First-principles data

Ge₃Se₄ [#12] | PBEsol | volume: 22.3 Å³/atom
Al₂PAs [#122] | WC | volume: 22.0 Å³/atom
ZrCuSiP [#129] | r²SCAN | volume: 15.2 Å³/atom
Ga₅As₃Sb₂ [#119] | HISS | volume: 24.7 Å³/atom